Simulation summary

r²SCAN-D4//ωB97X-D3(BJ) run on the gas-phase dissociative ionization e⁻ + TaF3(NH2) → TaF2(NH2)⁺ + F + 2 e⁻ (remark: not checked against measurements) finished: 0 K thermochemical threshold energy = 12.92 eV
r²SCAN-D4//ωB97X-D3(BJ) run on gas-phase EI fragmentation pathway AsO₂I + e⁻ → AsO₂ + I⁺ + 2e⁻ (remark: not checked against measurements) finished: 0 K thermochemical threshold energy = 11.92 eV
CCSD(T)//ωB97X-D3(BJ) run on gas-phase dissociative ionization e⁻ + ZnMe(NSi2H6) → ZnMe⁺ + NSi2H6 + 2 e⁻ (remark: not checked against measurements) finished: 0 K thermochemical threshold energy = 11.57 eV
ωB97M-V//ωB97X-D3(BJ) run on gas-phase ion-pair formation e⁻ + Ni(C2Me2)(CO)2 → Ni(CO)2⁻ + MeC≡CMe⁺ + e⁻, C2Me2: 2-butyne (remark: not checked against measurements; the double hybrid and the other functionals disagree) finished: 0 K thermochemical threshold energy = 10.24 eV
ωB97M-V//ωB97X-D3(BJ) run on the gas-phase dissociative electron attachment e⁻ + FNO → NF + O⁻ (remark: not checked against measurements) finished: 0 K thermochemical threshold energy = 4.31 eV
ωB97M-V//ωB97X-D3(BJ) run on the gas-phase dissociative ionization e⁻ + TaCl4(OSiMe3) → TaCl4 + OSiMe3⁺ (rearranged) + 2 e⁻ (remark: not checked against measurements) finished: 0 K thermochemical threshold energy = 10.79 eV
PBE0-D3(BJ)//ωB97X-D3(BJ) run on the gas-phase ion-pair formation e⁻ + SF5Cl → SF5⁺ + Cl⁻ + e⁻ (remark: not checked against measurements) finished: 0 K thermochemical threshold energy = 8.60 eV
ωB97M-V//ωB97X-D3(BJ) run on gas-phase dissociative electron attachment e⁻ + IrCp(CO)(OH2) → Ir(CO)(OH2)⁻ + Cp (remark: not checked against measurements) finished: 0 K thermochemical threshold energy = 2.23 eV
PBE0-D3(BJ)//ωB97X-D3(BJ) run on dissociative ionization of gas-phase AsH(OH) by electron impact to give As(OH)⁺ + H + 2e⁻ (remark: not checked against measurements) finished: 0 K thermochemical threshold energy = 11.23 eV
PBE0-D3(BJ)//ωB97X-D3(BJ) run on the gas-phase dissociative ionization e⁻ + MoO2Et → Mo(O)Et⁺ (rearranged) + O + 2 e⁻ (remark: not checked against measurements; a ground state's spin is unsure) finished: 0 K thermochemical threshold energy = 13.90 eV
r²SCAN-D4//ωB97X-D3(BJ) run on gas-phase ion-pair formation e⁻ + NiCl2(NMe3) → NiCl2⁻ + NMe3⁺ + e⁻ (remark: not checked against measurements) finished: 0 K thermochemical threshold energy = 6.19 eV
B2GP-PLYP-D3(BJ)//ωB97X-D3(BJ) run on polar dissociation of an isolated GeCl₄ molecule to GeCl₃⁺ and Cl⁻ by electron impact (remark: not checked against measurements) finished: 0 K thermochemical threshold energy = 8.71 eV
B2GP-PLYP-D3(BJ)//ωB97X-D3(BJ) run on gas-phase dissociative ionization e⁻ + InMeI → InI + CH3⁺ + 2 e⁻ (remark: not checked against measurements) finished: 0 K thermochemical threshold energy = 10.32 eV
ωB97M-V//ωB97X-D3(BJ) run on polar dissociation of an isolated RhFCl molecule to RhF⁺ and Cl⁻ by electron impact (remark: not checked against measurements) finished: 0 K thermochemical threshold energy = 9.00 eV
PBE0-D3(BJ)//ωB97X-D3(BJ) run on the gas-phase dissociative electron attachment e⁻ + Te(NCO)2 → Te(NCO) + NCO⁻ (remark: not checked against measurements) finished: 0 K thermochemical threshold energy = -0.92 eV
ωB97M-V//ωB97X-D3(BJ) run on the gas-phase ion-pair formation e⁻ + HCOCl → HCO⁺ + Cl⁻ + e⁻ (remark: not checked against measurements) finished: 0 K thermochemical threshold energy = 8.15 eV